{"formula": "YCo3Ni2", "sg": "P6/mmm", "xc": "r²SCAN", "formation energy [eV/atom]": -0.15}
{"formula": "rubidium palladium telluride (RbPdTe)", "sg": "P4/nmm", "xc": "r²SCAN+rVV10", "net magnetic moment [μB/atom]": 0.00}
{"formula": "ordered ZrI1.5Br0.5", "sg": "P21/m", "xc": "HSE", "calculated band gap [eV]": 0.78}
{"formula": "potassium platinum antimonide (K2PtSb2)", "sg": "Cmmm", "xc": "r²SCAN", "density [g/cm³]": 5.35, "energy above competing phases [meV/atom]": 39, "cohesive energy [eV/atom]": 3.05, "states at Fermi level [per eV per atom]": 0.60}
{"formula": "BaCaS2", "sg": "R-3m", "xc": "r²SCAN+rVV10", "net magnetic moment [μB/atom]": 0.00}
{"formula": "nickel chromium fluoride (NiCrF6)", "sg": "R-3", "xc": "r²SCAN+U", "volume [Å³/atom]": 11.7}
{"formula": "HgSiH4", "sg": "P21/m", "xc": "r²SCAN+D4", "formation energy [eV/atom]": 0.13}
{"formula": "tin monoselenide (SnSe)", "sg": "I41/amd", "xc": "r²SCAN", "net magnetic moment [μB/atom]": 0.00}